Computed values

[r2SCAN on r2SCAN+rVV10 geometries] hydroxylated hexagonal La2O3(0001), with 10.0 OH per nm², reacted acetylacetone (enol) (split into C5H7O2 (on La) and H (on O)), coverage 0.83 per nm² (remark: one of several forms of this termination; the surface is metastable, as it has a lower form; other products may be lower): adsorption-induced vacuum level shift ΔE_vac (relative to the surface without adsorbate) = 0.15 eV
[r2SCAN+rVV10//rev-vdW-DF2] splitting of adsorbed CO into adsorbed carbon and oxygen atoms on the ruthenium (0001) surface already carrying 11.8 fluorine atoms per square nanometer, in-plane cell area 1.02 nm² (remark: the same calculation in rev-vdW-DF2 missed its lab check on clean surfaces' barriers; the barrier may be far too high, as the path may not begin at the reactant's lowest pose): Ea from the adsorbed reactant = 3.80 eV, transition-state energy relative to the separately adsorbed products = 2.18 eV, ETS relative to the gas-phase reactant = 2.30 eV, transition-state destabilization relative to the clean surface, both energies referenced to the gas (positive = less stable) = 2.45 eV
[rev-vdW-DF2] the reaction RuCl4* + AlH2* → AlH2Cl* + RuCl3* on Al/Ru-terminated RuAl(110) (remark: this method puts whole depositions too far uphill): reaction energy E_rxn, non-interacting separate adsorbates = -0.49 eV
[B3LYP-D4/C-PCM] fourth transition state (TS4) of H2F3⁻ attack on the Si-N bond of the silicon nitride model cluster Si(NH2)2(OH)-N(SiH3)2 in water, 3 further explicit waters, etchant at 1 mol/L, associative path; at this point: H transfer: silicon–nitrogen separation along the bond to the leaving group = 1.938 angstrom, modulus of the imaginary frequency ωi = 433 cm^-1
[TASK on r2SCAN+rVV10 geometries] ferroelectric orthorhombic (Pca2_1) Hf0.5Zr0.5O2(111) sandwiched between short-circuited Ir(111) electrodes, 6 cation planes thick, ordered alloy, fcc Ir strained to fit the film, abrupt single-domain model, polarization counted from cubic fluorite, with 1/2 N added for each outermost cation at its top interface, polarized toward the top interface (remark: not checked against measurements): top-interface CBO shift from the stoichiometric-interface value = 0.03 eV
[DFT-PBEsol] a (100) superlattice of anatase TiO2 and GeO2, 3 and 1 cation planes in turn, stress-free, space group Pmma (remark: not checked against measurements): lowest Γ-point optical phonon frequency (48-atom cell, no LO-TO splitting) = 71 cm^-1, highest zone-centre optical phonon frequency in the 48-atom cell without LO-TO splitting = 813 cm^-1
[DFT-PBEsol] GaN:Zn,Mo (25 and 8.33 cat%, respectively), layered hexagonal structure with the layers fixed flat, zero pressure, one Ga32Zn12Mo4N48 SQS (remark: not checked against measurements): lattice parameter a = 3.336 angstrom, cell length c = 4.746 angstrom
[DFT-r2SCAN] amorphous In-Ga-Zn-O (In:Ga:Zn = 3:2:1), O atom (bonded to 1 In and 2 Ga; 2.99 Å from the defect) at an O vacancy with two H 2.1 and 4.1 Å away (charge +2; as one H on metal and a hydroxyl; the missing O was bonded to 1 In and 2 Ga; the metals nearest to the vacant site are Ga at 2.4 Å, In at 2.5 Å, Ga at 2.6 Å, In at 3.2 Å and In at 3.3 Å) (remark: not checked against measurements; a learned potential made the glass; without the cell's charged background, about 0.2 eV higher per unit of positive charge; with the core hole its sign may differ): initial-state O 1s core-level shift (CLS) from the mean O binding energy in the defect-free film = 0.15 eV, ΔEB(O 1s, initial state) with respect to the same site in the defect-free cell = 0.17 eV
[DD-PBE0 on HSE06 geometries] wurtzite AlN (P63mc), B on Al's site next to interstitial N, charge +2, spin 1/2, about Cs symmetry, nucleus: N with 1 N at 1.41 Å and 3 Al at 1.94 to 2.21 Å, 1.41 Å from the atom with the most spin: ¹⁴N Fermi contact hyperfine constant = 1.87 MHz, nitrogen-14 anisotropic hyperfine parameter (A∥ − a)/2 = 7.46 MHz, ¹⁴N nuclear quadrupole coupling constant = 5.54 MHz, N↑ − N↓ in the atom's Voronoi cell = 0.119 electrons
[DD-PBE0 on HSE06 geometries] wurtzite GaN (P63mc), F on N's site next to Mn on Ga's site, charge +1, spin 5/2, about Cs symmetry, nucleus: Ga with 4 N at 1.90 to 1.96 Å, 3.24 Å from the atom with the most spin (remark: the isotropic part lacks core polarization): A_iso(⁶⁹Ga) = 10.0 MHz, anisotropic part (A∥ − a_iso)/2 of the ⁶⁹Ga hyperfine interaction = 0.78 MHz
[HSE06 on r2SCAN+rVV10 geometries] monoclinic (P21/c) ZrO2 with La on 3.12% of the cation sites and H on 1.56% of the anion sites, stress-free, one quasi-random Zr31LaO63H cell (remark: not checked against measurements): top of the occupied states relative to that of the polar Pca2_1 phase, anion-aligned = 0.01 eV, CBM position referenced to the CBM of the polar Pca21 phase, using anion alignment = -0.16 eV
[PBE0-D3(BJ) on r2SCAN+rVV10 geometries] GeSe with an amorphous structure, reaction Ge-Ge + CH3OH → Ge-OCH3 + H-Ge of one molecule with one Ge-Ge bond, d(Ge–Ge) = 2.52 Å, bond selected for a low-lying TS and product, attacked Ge bonded to 3 Se + 1 Ge, leaving Ge bonded to 2 Se + 2 Ge, angles 96°, 102°, 140° to the bond (remark: a learned potential made the glass; a higher saddle may lie on the way): computed Eg (Γ point, TS) = 1.88 eV
[transition-state theory on rev-vdW-DF2//r2SCAN+rVV10] otherwise bare GaN(10-10) surface with one Sc in the nearest same-type top site not bonded to the site, reaction H* + H* → H2(g) (recombinative desorption) at two bonded surface atoms (Ga-H and N-H), A = 1.32 nm² per surface cell (remark: r2SCAN+rVV10 missed its lab check on barriers): log k (base 10, s⁻¹), 700 °C = 1.9, log k (base 10, s⁻¹), 900 °C = 3.9, log k (base 10, s⁻¹), 1100 °C = 5.3
[LC-ωPBE-D3(BJ)/SMD//B3LYP-D4] the aqueous cleavage of the In-N bond of In(NH2)2(NH3)-NHIn(NH2)2(NH3) (a cluster model of InN) by HF with H3O⁺, 3 further explicit waters, etchant at 1 mol/L, its parts already together, a path on which the metal first binds the new group (remark: this method missed its lab check; the metal has fewer neighbors than in many solids, so may react far more easily than its film; the metal may hold too few waters; ωB97M-V's barriers on metals are below measured ones; forms with a further bridge, which can be much lower, were left out): Gibbs energy of activation at 25 °C taken as the largest increase from the reactants or any preceding minimum = 86.6 kJ mol⁻¹, log10(k_Eyring/s⁻¹) per bond at 25 °C with 1 mol/L pre-associated etchant = -2.4
[PW6B95-D3(BJ)//ωB97X-D3(BJ)] gas-phase abstraction Co(Me-amd)2 + H → Co(CH3NC(CH3)NCH2)(Me-amd) + H2, Me-amd: N,N'-dimethylacetamidinate (remark: the same calculation in ωB97M-V missed its lab check on activation energies; spin-contaminated; part of the path wasn't followed, so the barrier may be higher): Δ‡H at 298 K (triplet PES, referenced to separated reactants) = -26.9 kJ mol⁻¹
[rev-vdW-DF2] B in place of Si at the Pnma NiSi(010)–2L graphene coincidence interface, 1.13 nm² per solute atom, 4:21 coincidence of surface unit cells, 12.6° in-plane rotation, strain in graphene of 2.4% and 1% (remark: not checked against measurements; an idealized interface, with no sites tried inside the graphene): segregation energy at the most stable site, relative to a substitutional site in bulk NiSi (negative = favorable segregation) = -0.70 eV
[optB86b-vdW on r2SCAN geometries] C1 Hf1 (#225), vacancy-mediated migration of Mn, replacing hafnium, with a hafnium-site vacancy as its partner (remark: not checked against measurements): binding energy of the solute–vacancy pair (positive values mean binding) = 1.08 eV
[DFT-r2SCAN] 2H-WSe2, Re-on-W substitution neighboring a Cl-on-Se substitution, 2H, expt. lattice, 0 charge state: W Bader charge averaged over 2 atoms located 2.5 Å from the center of the defect = 1.13 e, Se Bader charge averaged over 3 atoms located 2.6 Å from the center of the defect = -0.49 e, Bader atomic charge at a single Se site (distance to defect centre: 3.5 Å) = -0.54 e, W Bader charge averaged over 2 atoms located 3.5 Å from the center of the defect = 1.10 e, Se Bader charge averaged over 2 atoms located 3.7 Å from the center of the defect = -0.46 e, Se Bader charge averaged over 4 atoms located 4.2 Å from the center of the defect = -0.53 e
[HSE06 ΔSCF on r2SCAN+rVV10 geometries] bare bixbyite In2O3(111), Hf atom (bonded to 3 N and 5 C, and to O of the surface) of intact adsorbed HfCp(NMe2)3, coverage 0.56 per nm² (remark: its lab check passed, but had no case like this; its calibration, in a metal, may not carry over; at best metastable, as a reacted form is lower; less sure for a transition metal in a compound): Hf 4f7/2 binding energy (referenced to the vacuum level of the adsorbate-free surface, calibrated to one measured line) = 21.50 eV
[rev-vdW-DF2] adsorbed Mg2 cluster on an α-cristobalite SiO2(101) slab with areal densities of 2.4 nm⁻² for OSi(CH3)3 and 2.4 nm⁻² for OH, most stable configuration found, no reaction with the surface (remark: the same calculation in r2SCAN+rVV10 missed its lab check; an atom lies within the surface; includes the cost of raising sunken adatoms to the surface): energy released per atom when isolated adatoms aggregate into the cluster (positive if exothermic) = 0.03 eV, adatom detachment energy (one atom, final state an isolated adatom) = 0.05 eV
[LAK on r2SCAN geometries] InGaZnO4 quenched into the amorphous state at 3 K ps⁻¹, Ga atom (neighbours O at 1.81, 1.93, 1.99 and 2.32 Å; H at 1.68 Å; nearest metal Zn at 3.10 Å; 1.68 Å from the defect) at an O vacancy holding one H (charge 0; as H on metal; the missing O was bonded to 3 Ga; nearest metals Ga at 1.7 Å, Ga at 1.9 Å, Ga at 2.2 Å, Ga at 3.0 Å and Zn at 3.4 Å) (remark: a learned potential made the glass; this form is never the stable one in HSE06): spin-up minus spin-down s-electron count in the atomic PAW sphere = 0.025 electrons, spin-up minus spin-down p occupancy of the atom's PAW sphere = 0.039 electrons, d spin density integrated over the atom's PAW sphere = 0.008 electrons
[r2SCAN ΔSCF on r2SCAN+rVV10 geometries] (001)-oriented anatase TiO2 after surface hydroxylation (4.7 × 10¹⁴ terminal OH groups/cm²), surface O atom (bonded to 2 Ti, and to Ti of the adsorbate; 1.1 Å below the adsorbate-free surface's top heavy atom) beside the adsorbed product of the step O-TiCl3* + H2O → O-TiCl2(OH)* + HCl (earlier: TiCl4 binds at O-H and loses Cl as HCl), surface concentration Γ = 0.78 nm⁻² (remark: its lab check passed, but had no case like this; the real surface's full reconstruction is left out; the product may have lower forms): O 1s binding energy (referenced to the vacuum level of the adsorbate-free surface, calibrated to one measured line) = 535.96 eV, O 1s core-level shift with respect to the substrate line = 0.31 eV, initial-state contribution to the O 1s core-level shift relative to the substrate peak = 0.13 eV, core-hole screening contribution to the O 1s BE shift relative to the substrate signal = 0.18 eV
[DFT-r2SCAN] a-InGaO (In:Ga = 2:1), In atom (with a share of the trapped electrons; neighbours O at 2.18, 2.23, 2.24, 2.29 and 2.47 Å; nearest metal In at 2.87 Å; 3.51 Å from the defect) at interstitial H (charge -1; as a hydroxyl; nearest metals Ga at 2.4 Å, In at 2.5 Å, In at 2.7 Å, In at 2.7 Å and In at 2.8 Å) (remark: not checked against measurements; a learned potential made the glass; metals trap two of the electrons, and in HSE06 such forms are almost never as stable as charge +1; without the cell's charged background, about 0.2 eV higher per unit of positive charge; with the core hole its sign may differ): initial-state In 1s core-level shift (CLS) from the mean In binding energy in the defect-free film = 0.34 eV, ΔEB(In 1s, initial state) with respect to the same site in the defect-free cell = 0.43 eV
[PBE0-D3(BJ)/SMD//B3LYP-D4] aqueous reaction H2O2 + H16Ge10O2 (SMILES [OH][Ge]1([OH])[GeH]2[GeH2][GeH]3[GeH2][GeH]([GeH2]2)[GeH2][GeH]1[GeH2]3) → H2O + H16Ge10O3 (SMILES [OH][Ge]1([OH])[O][GeH]2[GeH2][GeH]3[GeH2][GeH]([GeH2]2)[GeH2][GeH]1[GeH2]3), un-ionized molecules at 1 M in pure water, without explicit solvation (remark: checked against only a few measurements): Gibbs free energy change for the reaction at 25 °C = -345.5 kJ mol⁻¹
[RPBE] Si dangling bond back-bonded to two O atoms and one Si atom near the SiO2/Si0.75Ge0.25(110) interface (Si0.75Ge0.25 strained to Si), 1.4 Å into the amorphous SiO2 from interface 1, total charge 0, reaction: Si• + H2S → Si-SH + H (remark: one path at one site in one model; the bonds that change differ from those named; the released atom ends up bonded, not free; may include a change elsewhere in the stack; not checked against measurements): Ea,fwd = 0.13 eV, activation energy for the reverse reaction, Ea,r = 1.42 eV, reaction energy (negative = exothermic) = -1.29 eV
[ωB97X-D3(BJ)] Ta(CH3)3Cl2 + HCl → Ta(CH3)2Cl3 + CH4 protolysis transition state in the gas phase, singlet PES: distance between the Ta and C atoms of the bond being broken = 2.30 angstrom, Ta-C Mayer bond order (breaking bond) = 0.80, distance between the H and Cl atoms of the bond being broken = 1.44 angstrom, H-Cl Mayer bond order (breaking bond) = 0.62, Ta-Cl distance (forming bond) = 2.83 angstrom, MBO(Ta···Cl) for the bond being formed = 0.36
[r2SCAN+rVV10] barium and tantalum co-doped HfO2, monoclinic P21/c polymorph, 6.25% and 12.5% of cation sites respectively, zero pressure, one Hf26Ta4Ba2O64 SQS (remark: not checked against measurements): shortest axis of the pseudocubic unit cell = 5.134 angstrom, intermediate-length cell edge in the pseudocubic setting = 5.182 angstrom, length of the longest pseudocubic cell edge = 5.401 angstrom
[RPBE//rev-vdW-DF2] Si3H8* → SiH3SiH2* + SiH3* on the (100) face of CoSi, Co/Si-terminated, with 8.5 Cl nm⁻² preadsorbed, in-plane cell area 1.17 nm² (remark: the surface itself rearranges; the layer rearranges into a higher form than its reference, and a lower one may exist; no saddle, and the path may rise further; the top lies below the separated reactants or products): proposed-path E_max relative to infinitely separated product adsorbates = -0.09 eV
[rev-vdW-DF2] HfSSe/SnS2 heterobilayer (HfSSe on top, ordered S-Hf-Se from the bottom) under interlayer sliding from AbC AcB to AbC BaC stacking, stacking written from the bottom layer up, anion sites capitalized, lattice mismatch fully accommodated by strain (remark: not checked against measurements): lattice constant = 3.675 angstrom, change in the electrostatic potential discontinuity, top-side minus bottom-side vacuum = -44.1 mV, switchable 2D polarization (half the absolute change in out-of-plane dipole moment per unit area) = 0.195 pC/m
[G0W0@ωB97X-D3(BJ)//ωB97X-D3(BJ)] gaseous HfCl(OMe)2, name: chlorodimethoxohafnium (remark: not checked against measurements): binding energy of the occupied level numbered 7 from the HOMO, degenerate sets counted once = 15.5 eV, binding energy of the occupied level numbered 8 from the HOMO, degenerate sets counted once = 15.8 eV, binding energy of the occupied level numbered 9 from the HOMO, degenerate sets counted once = 15.8 eV, binding energy of the occupied level numbered 10 from the HOMO, degenerate sets counted once = 16.1 eV, binding energy of the occupied level numbered 11 from the HOMO, degenerate sets counted once = 22.3 eV, binding energy of the occupied level numbered 12 from the HOMO, degenerate sets counted once = 23.8 eV
[RPBE on r2SCAN geometries] La atom inserted into amorphous Pd80Si20, relaxed from the largest voids, site-averaged (remark: the same calculation in r2SCAN missed its lab check; a learned potential made the glass; other atoms move most in some hops; single hops understate the barrier to diffusion): single-hop diffusion barrier, easiest hop = 0.91 eV
[LAK on r2SCAN geometries] amorphous In-Ga-Zn-O (In:Ga:Zn = 3:1:1), Zn atom (bonded to 4 O; 3.46 Å from the defect) at an O vacancy (charge 0; the missing O was bonded to 2 In and 1 Ga; nearest metals In at 1.6 Å, Ga at 1.7 Å, In at 2.2 Å, In at 3.1 Å and Zn at 3.5 Å) (remark: such values missed their lab check; a learned potential made the glass): ⁶⁷Zn quadrupolar coupling constant C_Q = 23.2 MHz